Simulation summary

- ZnMgS2 (space group Cm, No. 8): r²SCAN powder SHG coefficient 3.82 pm/V, maximum SHG coefficient d for parallel pump and harmonic polarizations 5.42 pm/V, Miller's delta 0.088 pm/V
- Ca4Sb2S (space group I-42d): r²SCAN powder SHG coefficient 2.78 pm/V, maximum SHG coefficient d for parallel pump and harmonic polarizations 3.80 pm/V, Miller's delta 0.008 pm/V
- ErCsSiS4 (space group P212121, No. 19): r²SCAN powder SHG coefficient 0.59 pm/V, maximum SHG coefficient d for parallel pump and harmonic polarizations 0.81 pm/V, Miller's delta 0.016 pm/V
- Ga3SiCN3 (space group Pm, No. 6): r²SCAN powder SHG coefficient 4.32 pm/V, maximum SHG coefficient d for parallel pump and harmonic polarizations 6.50 pm/V, Miller's delta 0.044 pm/V
- Sn4CaSr3O12 (space group Pm, No. 6): r²SCAN powder SHG coefficient 0.36 pm/V, maximum SHG coefficient d for parallel pump and harmonic polarizations 0.51 pm/V, Miller's delta 0.014 pm/V
- MgGe(SO4)3 (space group R3c): r²SCAN powder SHG coefficient 0.50 pm/V, maximum SHG coefficient d for parallel pump and harmonic polarizations 0.72 pm/V, Miller's delta 0.145 pm/V
- PZT 60/40 (space group Cmm2, No. 35): r²SCAN powder SHG coefficient 10.3 pm/V, maximum SHG coefficient d for parallel pump and harmonic polarizations 12.4 pm/V, Miller's delta 0.096 pm/V
- HfZrO4 (space group I41md): r²SCAN powder SHG coefficient 0.05 pm/V, maximum SHG coefficient d for parallel pump and harmonic polarizations 0.07 pm/V, Miller's delta 0.001 pm/V